Computed values

bare Mo(110), Cl atom (in Cl3Ti; bonded to Ti, and to 2 Mo of the surface; Cl-Ti 2.48 Å, Cl-surface Mo 2.61 Å) of the adsorbed product of the step TiCl4 → TiCl3* + Cl*, coverage 0.89 per nm² | r²SCAN on r²SCAN+rVV10 geometries (remark: the product may have lower forms) | Bader charge of Cl (ground state) -0.70 e | Bader charge of Cl (with the core hole, counting its charge) -0.14 e | adsorbate's gain of Bader electrons with the core hole (which overstates the charge transfer) 0.59
amorphous Al2O3 with 7.2 OH per nm², Cl atom (bonded to Si; Cl-Si 2.36 Å; one of 2 alike) of intact adsorbed SiMeCl3, coverage 0.90 per nm² | r²SCAN on r²SCAN+rVV10 geometries (remark: one small patch, and a learned potential made the glass; the surface is metastable, as it has a lower form; at best metastable, as a reacted form is lower; a bond of the surface opens) | Bader charge of Cl (ground state) -0.76 e | Bader charge of Cl (with the core hole, counting its charge) 0.01 e | adsorbate's gain of Bader electrons with the core hole (which overstates the charge transfer) 0.10 | range of the initial-state Cl 2p3/2 shifts over the like atoms (highest less lowest) 0.39 eV
clean (110)-oriented RuAl surface, Cl atom (bonded to Nb) of intact adsorbed NbCl5, surface concentration Γ = 1.00 nm⁻² | r²SCAN on r²SCAN+rVV10 geometries (remark: at best metastable, as a reacted form is lower; a charge-transfer final state, so the main line may lie higher) | Bader charge of Cl (with the core hole, counting its charge) 0.02 e | adsorbate's gain of Bader electrons with the core hole (which overstates the charge transfer) 0.92
uncovered (111) face of rhodium, Cl atom (bonded to Ti, and to Rh of the surface; one of 2 alike) of intact adsorbed TiCl4, surface concentration Γ = 1.01 nm⁻² | r²SCAN on r²SCAN+rVV10 geometries | Bader charge of Cl (ground state) -0.56 e | Bader charge of Cl (with the core hole, counting its charge) -0.02 e | adsorbate's gain of Bader electrons with the core hole (which overstates the charge transfer) 0.62